First-principles data

compound	symmetry	case	method	remark	result
surface step MoCl5* + SiH3* → MoCl4* + SiH3Cl* on the silicon-terminated (112) face of tetragonal MoSi2	-	-	optB88-vdW//rev-vdW-DF2	the same calculation in rev-vdW-DF2 missed its lab check; only an estimate, as no saddle converged; further bonds break past the saddle	activation energy E_a (reference: reactants adsorbed separately) 1.65 eV
amorphous In-Ga mixed oxide with a molar In-to-Ga ratio of 1:5	-	O atom (neighbours Ga at 1.86 Å (which has 5 O), Ga at 1.93 Å (4 O), In at 2.07 Å (6 O); 3.8 Å from the defect) at an O vacancy holding two H (charge 0; as two H on metals; the missing O was bonded to 3 Ga; nearest metals Ga at 2.0 Å, Ga at 2.0 Å, Ga at 2.5 Å, Ga at 3.2 Å and Ga at 3.6 Å)	LAK ΔSCF on r2SCAN geometries	not checked against measurements; a learned potential made the glass	O 1s core-level binding energy shift relative to the O average in the defect-free film -0.44 eV
gas-phase reaction Al(CH3CH(CH2)CH3)2(hfac) → AlH(CH3CH(CH2)CH3)(hfac) + CH3C(CH2)CH3	-	hfac: hexafluoroacetylacetonate	transition-state theory on r2SCAN-D4//PBE0-D3(BJ) with Lindemann falloff	the same calculation in ωB97M-V missed its lab check on main-group rates	log10(k/s⁻¹) at 300 °C and 100 Pa N2 -2.5
molybdenum (Mo)	Im-3m, No. 229	freestanding 3 nm thick membrane with (111) surface orientation, made, 33-layer slab at 300 K, current in the [1-21] direction	RPBE on rescaled r2SCAN geometries	not checked against measurements	ballistic conductance per unit width 19.4 G₀/nm; ballistic electrical conductance divided by cross-section area 0.497 ×10¹⁵ S/m²; (G_bal/A)/(G_bal/A)_bulk 0.410; (σ/τ)/(σ/τ)_bulk at equal constant τ 0.193
Σ21 (4-21)[11-2] symmetric tilt grain boundary in diamond-cubic Ge	-	-	HSE06 hybrid DFT	from thin grains and few k-points, so it can be tenths of an eV off	calculated band gap 0.64 eV; E_HOMO − E_VBM,bulk -0.14 eV; E_LUL − E_CBM,bulk -0.21 eV
pair of neutral Rb and La atoms in vacuum	-	lowest-lying state found, central collision (b = 0), energy in the centre-of-mass frame	scalar-relativistic Hartree-Fock	not checked against measurements	r_min(E = 1000 eV) 0.702 Å; r_min(E = 3000 eV) 0.4964 Å
amorphous In-Ga-Zn oxide (In:Ga:Zn = 10:1:1)	-	O atom (bonded to 4 In at 2.16 to 2.29 Å), defect-free, quenched sample 2	LAK on r2SCAN geometries	such values missed their lab check; a learned potential made the glass	C_Q(¹⁷O) -3.21 MHz
amorphous indium gallium zinc oxide with an atomic ratio of In:Ga:Zn = 1:1:2	-	Zn atom (bonded to 6 O at 2.04 to 2.25 Å), pristine structure from quench run 3	LAK on r2SCAN geometries	such values missed their lab check; a learned potential made the glass	⁶⁷Zn NMR quadrupolar coupling parameter C_Q 9.0 MHz